Calculated properties

## BaAg2 (P6/mmm, no. 191)
rVV10 results
DOS near E_F (about ±0.4 eV): 0.441 states/eV per atom

## MgCdIn (F-43m)
rMS-RPBEl results
DOS near E_F (about ±0.4 eV): 0.373 states/eV per atom

## In4Al2N3Sb3 (P3m1, no. 156)
DFT-r2SCAN results
DOS near E_F (about ±0.4 eV): 0.196 states/eV per atom

## CoNiGa2Ge2 (P-4m2, no. 115)
DFT-r2SCAN results
DOS near E_F (about ±0.4 eV): 0.543 states/eV per atom
frequency of the highest optical mode at Γ in the computed cell: 272.0 1/cm
energy of mixing ΔE_mix (reference states: CoGaGe and NiGaGe, both in space group P4/nmm): 29.14 meV atom⁻¹